a bilayer of α-In2Se3-type In2S3 (fourfold side down) on α-In2Se3-type In2S3 (fourfold side up) with its upper layer shifted 5/12 of the cell's long diagonal from AcBbA AbBcA stacking, at +2% biaxial strain, sites lettered from the bottom, anions in capitals, AcBbA BcCaB is at 1/3 by r2SCAN+rVV10 (remark: not checked against measurements; a layer's own planes slip at some shifts, so it may keep its form only by symmetry) => ΔE relative to AcBbA BcCaB stacking 11.89 meV per unit cell, interlayer gap Δz between the interfacial atomic planes 3.045 Å, out-of-plane potential difference (top minus bottom, in vacuum) 27.7 mV
bilayer of α-In2Se3-type Al2Te3 (fourfold side down) on α-In2Se3-type Al2Te3 (fourfold side up) midway between AcBbA BcCaB and AcBbA CaAbC stacking, stacking listed bottom to top, anions in uppercase by rev-vdW-DF2 (remark: not checked against measurements; sensitive to the choice of valence shells) => ΔE relative to AcBbA BcCaB stacking 19.46 meV per unit cell, interlayer gap Δz between the interfacial atomic planes 3.622 Å